Q: What does r²SCAN give for Y2Pt3Pd3 [#47]?
A: The distance from Pd to its farthest first-shell neighbor is 2.918 angstrom.

Task: estimate the r²SCAN result for ordered GaAs0.2Sb0.8 [#82] (-0.75% biaxial strain in the (110) plane).
Answer: elastic strain energy 1.213 meV per atom and half-trace of the in-plane stress tensor (compression negative) -0.868 GPa

Q: What does rSCAN give for Nb2PtCo3 [#166]?
A: The DOS near E_F (about ±0.2 eV) is 1.397 states/eV per atom.

Q: What does PBEsol give for ordered Ga0.625Al0.375N [#38]?
A: The electron effective mass m* is 0.22 m0.

Task: estimate the HSE06 result for Co2AlPb2 [#164].
Answer: ΔE_f 0.39 eV/atom

Task: estimate the GW (G₀W₀@PBE) result for Ge3Cl8 [#219] (at 2 GPa).
Answer: calculated VBM–CBM gap 5.92 eV

Q: What does PET-MAD-S 1.6 (machine-learned potential) give for TaPt6Pb [#38] (+0.5% biaxial strain in the (100) plane)?
A: The V/N is 16.7 A^3/atom.

Task: estimate the LDA result for W3ReS7Te [#156].
Answer: DOS near E_F (about ±0.4 eV) 0.299 states/eV per atom

Task: estimate the r2SCAN+rVV10 result for Mo2W2S5Te3 [P3m1].
Answer: unit-cell edge length a 3.300 angstrom, c-axis length 26.13 angstrom, ρ 7.432 g/cc and mean distance to the closest neighbouring atom 2.493 angstrom

Task: estimate the optB88-vdW result for 1T-HfSe2 [P-3m1].
Answer: electron effective mass m* 0.47 m0

Q: What does r²SCAN give for WMoRu5Ir [#5]?
A: The DOS near E_F (about ±0.4 eV) is 0.814 states/eV per atom and the relative energy E_rel (reference: Amm2 ordering) is 0.395 meV per atom.

Q: What does r²SCAN give for Pb4Sn3S7 [Imm2]?
A: The V/N is 25.8 A^3/atom.

Task: estimate the r²SCAN result for PrAgAl3 [#107] (+0.75% biaxial strain in the (100) plane).
Answer: DOS near E_F (about ±0.2 eV) 0.841 states/eV per atom, electron spin polarization in an energy window around E_F 59.92 %, largest local spin magnetic moment μ_spin 2.083 μ_B, elastic strain energy -7.161 meV per atom and half-trace of the in-plane stress tensor (compression negative) 0.905 GPa

Q: What does HSE06 give for Rb3RhH6 [Fm-3m]?
A: The unit-cell edge length a is 8.724 angstrom, the ρ is 3.654 g/cc, the mean distance to the closest neighbouring atom is 2.061 angstrom, the minimum distance from Rh to its nearest neighbors is 1.665 angstrom and the distance from Rh to its farthest first-shell neighbor is 1.665 angstrom.

Q: What does PBEsol give for La3Pd4Cu4 [#71]?
A: The DOS near E_F (about ±0.4 eV) is 0.455 states/eV per atom, the shear modulus (VRH average) is 27.16 GPa, the Hill-averaged Young's modulus is 74.71 GPa, the ν_H is 0.375, the longitudinal sound velocity v_l (polycrystalline) is 3.935 km s⁻¹ and the isotropic aggregate V_S is 1.758 km s⁻¹.

Q: What does r²SCAN give for Ir2Si [#139] (on the lattice of Pt2Si)?
A: The mean distance to the closest neighbouring atom is 2.473 angstrom and the average Ir-site bond length (10 nearest neighbors) is 2.702 angstrom.

In the lab, GaN (F-43m) shows a band gap of 3.3 eV (zincblende, low temperature).
Task: estimate the CAM-B3LYP result for zinc-blende gallium nitride.
Answer: calculated minimum direct energy gap 6.080 eV

Q: What does MS-PBEl give for PbZn4S3Te2 [#139]?
A: The DOS near E_F (about ±0.2 eV) is 0.224 states/eV per atom.

Task: estimate the r²SCAN result for Zr3Mo13 [Amm2] (on the lattice of V3Mo13).
Answer: DOS near E_F (about ±0.4 eV) 0.585 states/eV per atom

Q: What does SevenNet-0 (machine-learned potential) give for Nb3AlN2 [#194] (-2% biaxial strain in the (0001) plane)?
A: The elastic strain energy is 1.493 meV per atom and the half-trace of the in-plane stress tensor (compression negative) is -0.782 GPa.

Task: estimate the r²SCAN result for Cd4HgS4Te [#8].
Answer: ΔE_f -0.63 eV/atom

Task: estimate the HSE06 result for Ba3Mg2Cu2Bi4 [#164] (-1% biaxial strain in the (0001) plane).
Answer: calculated VBM–CBM gap 0.55 eV

Q: What does LDA give for ZnInGaSe2Te2 [#5]?
A: The hole conductivity effective mass (directional harmonic mean) is 0.177 m0.

Task: estimate the TASK result for Sb3Al5PAs7 [R3m].
Answer: DOS near E_F (about ±0.4 eV) 0.229 states/eV per atom

Task: estimate the optB86b-vdW result for Zr3TiC2Sn2 [#156] (+2.4% uniaxial strain along [11-20]).
Answer: DOS near E_F (about ±0.2 eV) 0.445 states/eV per atom

Q: What does r²SCAN give for Cs3Au2I [#123]?
A: The electron effective mass m* is 0.39 m0.

Q: What does TPSS give for Ge4SSe2Te [#119] (remark: doubtful: it includes the strain energy of another functional's geometry)?
A: The ΔE_f is -0.17 eV/atom.

Task: estimate the MACE-MPA-0 (machine-learned potential) result for Cr2Co2C [#166].
Answer: bulk modulus K 214 GPa

Task: estimate the TASK result for Al2Te2S3 [#12] (remark: doubtful).
Answer: electron effective mass m* 0.71 m0

Q: What does PET-OMat-S (machine-learned potential) give for Co3AgCu4 [#8]?
A: The ΔE_f is 0.22 eV/atom.

Task: estimate the RPA@r2SCAN result for WPd2Au [R-3m].
Answer: ΔE_f 0.01 eV/atom

Task: estimate the HSE06 result for Ti4Pt7Ge6 [#229] (at 2.5 GPa).
Answer: magnetic moment per atom 0.45 μB per atom